Within LAK on r2SCAN geometries, a hydroxyl's O at interstitial H (charge +1) in low-density non-crystalline InGaZnO4 (mass density 5.53 g/cm³) (remark: such values missed their lab check; a learned potential made the glass; some sites aren't minima in HSE06; some sites include a lasting rearrangement of the glass) is found to have a mean abs(C_Q) of ¹⁷O over 37 sites of 6.15 MHz, a smallest magnitude of C_Q = e²qQ/h for ¹⁷O among 37 sites of 3.49 MHz, a highest absolute value of C_Q(¹⁷O) across 37 sites of 7.70 MHz, a 1σ scatter of absolute ¹⁷O C_Q values over 37 sites of 0.91 MHz, a mean absolute ¹⁷O NQCC (C_Q) for the 7 sites with a first coordination shell of 1 Ga and 2 Zn of 6.28 MHz and a ⟨abs(C_Q)⟩ of ¹⁷O over 6 sites bonded to 2 In of 6.49 MHz.
Within HSE06 on r2SCAN geometries, a hydroxyl's O at interstitial H (charge -1; with two electrons trapped on metals) in In-Ga-Zn oxide (amorphous, 3:1:2 metal atomic ratio) (remark: such values missed their lab check; a learned potential made the glass; most sites may ionize in a larger cell; some sites aren't minima in HSE06; some sites include a lasting rearrangement of the glass; most sites are probably less stable than at charge +1) is found to have a mean abs(C_Q) of ¹⁷O over 28 sites of 5.71 MHz, a smallest magnitude of C_Q = e²qQ/h for ¹⁷O among 28 sites of 2.92 MHz, a highest absolute value of C_Q(¹⁷O) across 28 sites of 7.88 MHz, a 1σ scatter of absolute ¹⁷O C_Q values over 28 sites of 1.02 MHz, a mean absolute ¹⁷O NQCC (C_Q) for the 8 sites with a first coordination shell of 2 In and 1 Zn of 5.73 MHz and a mean absolute ¹⁷O NQCC (C_Q) for the 5 sites with a first coordination shell of 1 In and 1 Ga of 6.84 MHz.
A hydroxyl's O at interstitial H (charge +1) in amorphous In-Zn-O with In:Zn = 1:2 was studied in LAK on r2SCAN geometries (remark: such values missed their lab check; a learned potential made the glass; some sites aren't minima in HSE06; some sites include a lasting rearrangement of the glass), where its mean absolute ¹⁷O NQCC (C_Q) for the 9 sites with a first coordination shell of 1 In and 2 Zn equals 5.66 MHz and its ⟨abs(C_Q)⟩ of ¹⁷O over 6 sites bonded to 3 Zn equals 4.51 MHz.
Within HSE06 on r2SCAN geometries, the O atom (of those within 4 Å) whose 1s level changes most at an O vacancy (charge +2) in amorphous In-Zn-O with In:Zn = 2:1 (remark: such values missed their lab check; a learned potential made the glass; some sites aren't minima in HSE06; some sites include a lasting rearrangement of the glass) is found to have a mean abs(C_Q) of ¹⁷O over 35 sites of 3.31 MHz, a smallest magnitude of C_Q = e²qQ/h for ¹⁷O among 35 sites of 1.49 MHz, a highest absolute value of C_Q(¹⁷O) across 35 sites of 6.26 MHz, a 1σ scatter of absolute ¹⁷O C_Q values over 35 sites of 1.36 MHz, a mean absolute ¹⁷O NQCC (C_Q) for the 4 sites with a first coordination shell of 2 In and 1 Zn of 5.47 MHz and a mean absolute ¹⁷O NQCC (C_Q) for the 3 sites with a first coordination shell of 2 In and 2 Zn of 2.24 MHz.